K2WBr5Cl in I4mm by PBEsol (remark: doubtful) -> average DOS within approximately ±0.4 eV of the Fermi level 0.760 states/eV per atom
α-AgF2 in Pbca, orthorhombic by r²SCAN+rVV10 -> average DOS within approximately ±0.4 eV of the Fermi level 0.532 states/eV per atom
ReMoP2As2 in P1, triclinic by SCAN -> average DOS within approximately ±0.4 eV of the Fermi level 0.256 states/eV per atom
WSiC2 in P3m1, trigonal, substitutional scandium on the tungsten site (site 1 of 3), 8.33% Sc doping by r²SCAN -> average DOS within approximately ±0.4 eV of the Fermi level 0.308 states/eV per atom
Al2NAs in P3m1, trigonal by LDA -> average DOS within approximately ±0.4 eV of the Fermi level 0.103 states/eV per atom
W3MoGeSi7 in Cm, neutral Si vacancy (site 7 of 7), 36-atom cell by PBEsol -> average DOS within approximately ±0.4 eV of the Fermi level 0.313 states/eV per atom
TaC in P63mc, hexagonal, neutral tantalum vacancy (site 2 of 3), supercell of 36 atoms by PBE -> average DOS within approximately ±0.4 eV of the Fermi level 0.403 states/eV per atom
Pt7PdGeSi7 in Pm, neutral Pt vacancy (site 5 of 7), 32-atom cell by PBEsol -> average DOS within approximately ±0.4 eV of the Fermi level 0.251 states/eV per atom